Calculated properties

Crystal	Case	Method	Remark	log10 θ<sub>mol</sub>,eq (fractional, non-reactive) at 250 °C
clean tungsten (110) surface	H2O adsorbed on a full inhibitor layer of trimethoxy(propyl)silane (bound by Si(nPr)(OMe)3 → SiC5H13O2* + CH2O* + ½ H2; 2.0 per nm²), 1.48 nm² surface unit cell, gas-phase pressure of 10 Pa	transition-state theory on r2SCAN+rVV10	this method missed its lab check on layers' densities and losses; the reference surface relaxed to a lower form	-9.5
a-SiO<sub>2</sub> (4.1 OH/nm²)	diethylzinc adsorbed on a full inhibitor layer of (dimethylamino)trimethylsilane (bound by SiMe3(NMe2) + H* → SiC3H9* + C2H7N; 2.8 per nm²), 1.45 nm² surface unit cell, gas-phase pressure of 10 Pa	transition-state theory on optB88-vdW//r2SCAN+rVV10	not checked against measurements; one patch of a glass that a learned potential made; the slab has a lower form; with estimated vibrations	-7.0